Computed values

* ReNiPdSe6 in P312: HSE06 density of states within about 0.2 eV of the Fermi level 0.608 states/eV per atom
* Nb4RuAlC2 in P-6m2: r2SCAN density of states within about 0.2 eV of the Fermi level 0.456 states/eV per atom
* Zr4Si2CN in P-3m1, biaxial ε_∥ = -0.75%, (0001) plane: MS0 density of states within about 0.2 eV of the Fermi level 0.330 states/eV per atom, energy relative to the unstrained cell 1.616 meV/atom, mean in-plane stress, positive in tension -2.029 GPa
* CoNiP in P4/nmm: r2SCAN density of states within about 0.2 eV of the Fermi level 0.236 states/eV per atom
* BaPd2Zn in R-3m: HSE06 density of states within about 0.2 eV of the Fermi level 0.336 states/eV per atom, mean Fermi velocity 7.432 10⁵ m/s
* Zr2Pd2Ag2InAl in P-4m2: LDA density of states within about 0.2 eV of the Fermi level 0.428 states/eV per atom
* TiGa2Al in I4/mmm: TM density of states within about 0.2 eV of the Fermi level 0.395 states/eV per atom, mean Fermi velocity 5.023 10⁵ m/s
* MoSi in Cmcm: AM05 density of states within about 0.2 eV of the Fermi level 0.483 states/eV per atom, mean Fermi velocity 3.459 10⁵ m/s